Calculated properties

HSE06 gives Cr(Si) in zincblende GeSi (F-43m) (remark: further charges may be stable) a no-phonon line energy for hole trapping by the defect in charge state -1 of 0.58 eV, a dFC (hole capture, initial charge state -1) of 0.15 eV, an average phonon energy for hole capture in charge state -1 of 28 meV, a peak emission energy Eem for hole capture at charge -1 (if radiative) of 0.43 eV and a photoluminescence linewidth at 300 K for recombination of a valence-band hole with the defect in charge state -1 of 0.22 eV.
r²SCAN with HSE06 band edges gives V on Al's site in AlVO4 (I-4) (remark: further charges may be stable) a no-phonon line energy for hole trapping by the defect in charge state 0 of 2.89 eV, a dFC (hole capture, initial charge state 0) of 0.73 eV, an average phonon energy for hole capture in charge state 0 of 118 meV, a S (Huang–Rhys, lower bound) for h⁺ capture at q = 0 of 6.2, a classical barrier for nonradiative hole capture in charge state 0 of 1.60 eV and a peak emission energy Eem for hole capture at charge 0 (if radiative) of 2.16 eV.
HSE06 predicts that Cd(Si) in Si (silicon) has a zero-phonon transition energy for electron capture by the q = 0 defect of 0.60 eV, a Franck-Condon shift dFC for capture of an electron by a center of charge 0 of 0.15 eV, a mean energy of the phonons coupled to electron capture by a center of charge 0 of 46 meV, a PL peak position for radiative electron capture by the 0 charge state of 0.45 eV and a FWHM at 300 K of the luminescence from electron capture by a centre of charge 0 of 0.23 eV.
r²SCAN+rVV10 with HSE06 band edges predicts that Cd(i) in Cd7MgTe8 (F-43m) (remark: further charges may be stable) has a no-phonon line energy for hole trapping by the defect in charge state 0 of 1.35 eV, a dFC (hole capture, initial charge state 0) of 0.17 eV, an average phonon energy for hole capture in charge state 0 of 17 meV, a peak emission energy Eem for hole capture at charge 0 (if radiative) of 1.18 eV and a photoluminescence linewidth at 300 K for recombination of a valence-band hole with the defect in charge state 0 of 0.23 eV.
r²SCAN with HSE06 band edges gives Cr(In) in WIn6O12 (R-3) a no-phonon line energy for hole trapping by the defect in charge state +1 of 1.86 eV.
r²SCAN with HSE06 band edges gives W(Ta) in Ta2Li8O9 (P-1) (2i position, fractional coordinates 0.24, 0.13, 0.64) a no-phonon line energy for hole trapping by the defect in charge state 0 of 4.30 eV.
r²SCAN with HSE06 band edges predicts that W(Ta) in M-type lutetium tantalate has a no-phonon line energy for hole trapping by the defect in charge state 0 of 3.94 eV, a dFC (hole capture, initial charge state 0) of 0.94 eV, an average phonon energy for hole capture in charge state 0 of 82 meV, a S (Huang–Rhys, lower bound) for h⁺ capture at q = 0 of 11.4, a classical barrier for nonradiative hole capture in charge state 0 of 2.41 eV and a peak emission energy Eem for hole capture at charge 0 (if radiative) of 3.00 eV.
r²SCAN with HSE06 band edges gives V(Ni) in Sc2Ni2O7 (Fd-3m) a zero-phonon transition energy for electron capture by the q = +1 defect of 1.02 eV, a Franck-Condon shift dFC for capture of an electron by a center of charge +1 of 0.38 eV, a mean energy of the phonons coupled to electron capture by a center of charge +1 of 44 meV, a lower-bound Huang-Rhys factor for capture of an electron by the defect with charge +1 of 8.7, a classical barrier for nonradiative electron capture in the +1 charge state of 0.26 eV and a PL peak position for radiative electron capture by the +1 charge state of 0.64 eV.
r²SCAN with HSE06 band edges gives Sn(Ga) in Ga2BaSi2O8 (C2/c) (frac. coords [0.08, 0.12, 0.53], Wyckoff symbol 8f) a no-phonon line energy for hole trapping by the defect in charge state 0 of 4.20 eV, a dFC (hole capture, initial charge state 0) of 1.89 eV, an average phonon energy for hole capture in charge state 0 of 57 meV, a peak emission energy Eem for hole capture at charge 0 (if radiative) of 2.31 eV and a photoluminescence linewidth at 300 K for recombination of a valence-band hole with the defect in charge state 0 of 0.86 eV.
r²SCAN with HSE06 band edges predicts that V(O) in SnHf3O8 (P2) (Wyck. 2e, frac. coords [0.23, 0.92, 0.33]) (remark: further charges may be stable) has a no-phonon line energy for hole trapping by the defect in charge state 0 of 2.79 eV.
r²SCAN with HSE06 band edges predicts that Bi(Ba) in TaBiBa2O6 (C2/m) (remark: further charges may be stable; The perfect crystal gains by a distortion that a defect or a carrier set off in another calculation, so it is probably unstable at 0 K, and these numbers are for the undistorted form) has a zero-phonon transition energy for electron capture by the q = -2 defect of 1.81 eV, a Franck-Condon shift dFC for capture of an electron by a center of charge -2 of 0.86 eV, a mean energy of the phonons coupled to electron capture by a center of charge -2 of 39 meV, a lower-bound Huang-Rhys factor for capture of an electron by the defect with charge -2 of 21.9, a classical barrier for nonradiative electron capture in the -2 charge state of 0.26 eV and a PL peak position for radiative electron capture by the -2 charge state of 0.95 eV.
r²SCAN with HSE06 band edges predicts that a vanadium self-interstitial in tetragonal scheelite bismuth vanadate has a zero-phonon transition energy for electron capture by the q = +5 defect of 1.70 eV, a Franck-Condon shift dFC for capture of an electron by a center of charge +5 of 0.64 eV, a mean energy of the phonons coupled to electron capture by a center of charge +5 of 66 meV, a PL peak position for radiative electron capture by the +5 charge state of 1.06 eV and a FWHM at 300 K of the luminescence from electron capture by a centre of charge +5 of 0.52 eV.
r²SCAN with HSE06 band edges predicts that vanadium on the lanthanum site in tetragonal lanthanum vanadate has a no-phonon line energy for hole trapping by the defect in charge state 0 of 2.70 eV.
r²SCAN with HSE06 band edges predicts that Ni(W) in W2Ag3Na3O6F6 (R-3) has a no-phonon line energy for hole trapping by the defect in charge state -2 of 2.11 eV, a dFC (hole capture, initial charge state -2) of 0.68 eV, an average phonon energy for hole capture in charge state -2 of 29 meV, a peak emission energy Eem for hole capture at charge -2 (if radiative) of 1.44 eV and a photoluminescence linewidth at 300 K for recombination of a valence-band hole with the defect in charge state -2 of 0.46 eV.
r²SCAN with HSE06 band edges predicts that B(i) in β-tin tetraborate (remark: further charges may be stable) has a no-phonon line energy for hole trapping by the defect in charge state +2 of 3.00 eV, a dFC (hole capture, initial charge state +2) of 1.37 eV, an average phonon energy for hole capture in charge state +2 of 85 meV, a classical barrier for nonradiative hole capture in charge state +2 of 0.48 eV, a peak emission energy Eem for hole capture at charge +2 (if radiative) of 1.63 eV and a photoluminescence linewidth at 300 K for recombination of a valence-band hole with the defect in charge state +2 of 0.84 eV.
r²SCAN with HSE06 band edges predicts that W on Sb's site in Ca2ScSbO6 (P21/c) (remark: further charges may be stable) has a no-phonon line energy for hole trapping by the defect in charge state 0 of 4.33 eV.
DD-RSH-CAM gives Cr(Zn) in ZnInGaO4 (indium gallium zinc oxide) (R3m) a no-phonon line energy for hole trapping by the defect in charge state +1 of 2.30 eV.
r²SCAN with HSE06 band edges predicts that W(Nb) in AgNbP2O8 (C2/m) has a no-phonon line energy for hole trapping by the defect in charge state 0 of 1.90 eV, a dFC (hole capture, initial charge state 0) of 0.80 eV and a peak emission energy Eem for hole capture at charge 0 (if radiative) of 1.10 eV.
r²SCAN with HSE06 band edges gives Te(W) in W2BaTeO9 (P21) (on the 2a site, fractional coordinates 0.28, 0.52, 0.26) a no-phonon line energy for hole trapping by the defect in charge state -2 of 2.81 eV, a classical barrier for nonradiative hole capture in charge state -2 of 0.38 eV and a peak emission energy Eem for hole capture at charge -2 (if radiative) of 1.44 eV.
HSE06 predicts that S on Mo's site in 3R-MoS2 (R3m) (remark: further charges may be stable) has a no-phonon line energy for hole trapping by the defect in charge state -1 of 0.67 eV, a dFC (hole capture, initial charge state -1) of 0.04 eV, a peak emission energy Eem for hole capture at charge -1 (if radiative) of 0.63 eV and a photoluminescence linewidth at 300 K for recombination of a valence-band hole with the defect in charge state -1 of 0.10 eV.
r²SCAN with HSE06 band edges gives Ga(N) in GaN (gallium nitride) a zero-phonon transition energy for electron capture by the q = +2 defect of 1.79 eV.
r²SCAN with HSE06 band edges predicts that Nb(Hf) in Hf2N2S (Immm) (remark: further charges may be stable) has a no-phonon line energy for hole trapping by the defect in charge state 0 of 2.21 eV, a dFC (hole capture, initial charge state 0) of 0.58 eV, an average phonon energy for hole capture in charge state 0 of 64 meV, a peak emission energy Eem for hole capture at charge 0 (if radiative) of 1.63 eV and a photoluminescence linewidth at 300 K for recombination of a valence-band hole with the defect in charge state 0 of 0.49 eV.
r²SCAN with HSE06 band edges gives vanadium on the tellurium site in V2BaTeO8 (P21/c) a zero-phonon transition energy for electron capture by the q = +1 defect of 2.13 eV, a Franck-Condon shift dFC for capture of an electron by a center of charge +1 of 0.78 eV, a mean energy of the phonons coupled to electron capture by a center of charge +1 of 77 meV, a lower-bound Huang-Rhys factor for capture of an electron by the defect with charge +1 of 10.0, a classical barrier for nonradiative electron capture in the +1 charge state of 0.59 eV and a PL peak position for radiative electron capture by the +1 charge state of 1.36 eV.
r²SCAN+rVV10 with HSE06 band edges gives F(O) in Ba4O3 (P-43m) a no-phonon line energy for hole trapping by the defect in charge state 0 of 0.29 eV, a dFC (hole capture, initial charge state 0) of 0.06 eV, a peak emission energy Eem for hole capture at charge 0 (if radiative) of 0.23 eV and a photoluminescence linewidth at 300 K for recombination of a valence-band hole with the defect in charge state 0 of 0.13 eV.
r²SCAN with HSE06 band edges gives In(Cu) in delafossite copper indium oxide (R-3m) (remark: further charges may be stable) a zero-phonon transition energy for electron capture by the q = +2 defect of 1.17 eV, a Franck-Condon shift dFC for capture of an electron by a center of charge +2 of 0.26 eV, a mean energy of the phonons coupled to electron capture by a center of charge +2 of 60 meV, a PL peak position for radiative electron capture by the +2 charge state of 0.91 eV and a FWHM at 300 K of the luminescence from electron capture by a centre of charge +2 of 0.33 eV.
r²SCAN with HSE06 band edges predicts that Sn(Bi) in sillenite-type Bi12GeO20 has a no-phonon line energy for hole trapping by the defect in charge state -1 of 1.82 eV.
r²SCAN with HSE06 band edges predicts that V(B) in Sr3BN3 (P4/mmm) has a no-phonon line energy for hole trapping by the defect in charge state 0 of 0.83 eV.
r²SCAN with HSE06 band edges predicts that W(Ta) in AlTaO4 (aluminum tantalate) (I41md) has a no-phonon line energy for hole trapping by the defect in charge state 0 of 2.93 eV, a dFC (hole capture, initial charge state 0) of 1.03 eV, an average phonon energy for hole capture in charge state 0 of 81 meV, a peak emission energy Eem for hole capture at charge 0 (if radiative) of 1.90 eV and a photoluminescence linewidth at 300 K for recombination of a valence-band hole with the defect in charge state 0 of 0.71 eV.
r²SCAN with HSE06 band edges gives Re on Al's site in α-Al2O3 (R-3c) a no-phonon line energy for hole trapping by the defect in charge state 0 of 4.92 eV, a dFC (hole capture, initial charge state 0) of 1.12 eV, an average phonon energy for hole capture in charge state 0 of 93 meV, a peak emission energy Eem for hole capture at charge 0 (if radiative) of 3.80 eV and a photoluminescence linewidth at 300 K for recombination of a valence-band hole with the defect in charge state 0 of 0.78 eV.
r²SCAN+rVV10 with HSE06 band edges predicts that O(i) in CdMoTeO6 (cadmium telluromolybdate) (P-421m) has a zero-phonon transition energy for electron capture by the q = -1 defect of 2.47 eV, a Franck-Condon shift dFC for capture of an electron by a center of charge -1 of 1.67 eV, a mean energy of the phonons coupled to electron capture by a center of charge -1 of 56 meV, a lower-bound Huang-Rhys factor for capture of an electron by the defect with charge -1 of 29.9, a classical barrier for nonradiative electron capture in the -1 charge state of 0.10 eV and a PL peak position for radiative electron capture by the -1 charge state of 0.81 eV.
r²SCAN with HSE06 band edges predicts that O(i) in tetragonal perovskite barium titanate (remark: By its imaginary polar vibration the perfect crystal would distort at 0 K, and these numbers are for the undistorted form) has a zero-phonon transition energy for electron capture by the q = +1 defect of 2.48 eV, a Franck-Condon shift dFC for capture of an electron by a center of charge +1 of 0.94 eV, a mean energy of the phonons coupled to electron capture by a center of charge +1 of 89 meV, a PL peak position for radiative electron capture by the +1 charge state of 1.54 eV and a FWHM at 300 K of the luminescence from electron capture by a centre of charge +1 of 0.70 eV.
r²SCAN+rVV10 with HSE06 band edges predicts that Si(Al) in CH10AlFN2O6P2 (Cmcm) has a no-phonon line energy for hole trapping by the defect in charge state 0 of 6.13 eV, a dFC (hole capture, initial charge state 0) of 3.40 eV, an average phonon energy for hole capture in charge state 0 of 82 meV, a S (Huang–Rhys, lower bound) for h⁺ capture at q = 0 of 41.4, a classical barrier for nonradiative hole capture in charge state 0 of 0.55 eV and a peak emission energy Eem for hole capture at charge 0 (if radiative) of 2.73 eV.